Simulation summary

crystal; space group; functional; result
Al3V2Ti4C3; C2/c; r2SCAN; "Vzz at the V nucleus 2.28 ×10²¹ V/m²; quadrupole asymmetry parameter for vanadium 0.34; abs(CQ) for V 2.87 MHz; highest V NQR frequency 0.608 MHz"
Na2MgCdF6; P21/c; HSE06; "computed Eg (direct) 7.07 eV; computed band-gap energy (incl. SOC) 7.06 eV"
Zn2MnSr2As2O2; I4/mmm; r2SCAN; "number of 4p electrons per arsenic atom in filled states 4.7; EF-referenced center of mass of the occupied As 4p partial DOS -4.18 eV; number of 2p electrons per oxygen atom in filled states 5.3; EF-referenced center of mass of the occupied O 2p partial DOS -5.12 eV"
Fe2RhCu; I4/mmm; r2SCAN; "average QTAIM atomic volume of Fe 10.9 Å^3; average QTAIM atomic volume of Rh 16.5 Å^3; average QTAIM atomic volume of Cu 11.7 Å^3"